Computed values

## Sr3NbTi2O9 in P-3m1, neutral Ti-on-Sr antisite (site 2 of 2), 30-atom cell
LDA results
density of states within about 0.4 eV of the Fermi level: 0.262 states/eV per atom

## Sr2RuRhSi2 in No. 115
r²SCAN results
density of states within about 0.4 eV of the Fermi level: 0.491 states/eV per atom

## Si2GeSn in No. 166, P atom occupying a Si lattice site (next to 1 Si and 3 Sn), 1 out of 16
r²SCAN results
density of states within about 0.4 eV of the Fermi level: 0.179 states/eV per atom

## V6Ge2P in No. 157
HISS results
density of states within about 0.4 eV of the Fermi level: 0.614 states/eV per atom

## MgPt2Zn2Ga2 in No. 166
optB88-vdW results
density of states within about 0.4 eV of the Fermi level: 0.263 states/eV per atom

## HfPtNi4 in No. 216
LDA results
density of states within about 0.4 eV of the Fermi level: 1.154 states/eV per atom

## Y5Pt2Ag in No. 69, Co atom occupying a Pt lattice site, 1 out of 8
r²SCAN results
density of states within about 0.4 eV of the Fermi level: 0.958 states/eV per atom

## Zr5AlSb3 in No. 193, neutral Al vacancy, simulation box of 36 atoms
HSE06 results
density of states within about 0.4 eV of the Fermi level: 0.444 states/eV per atom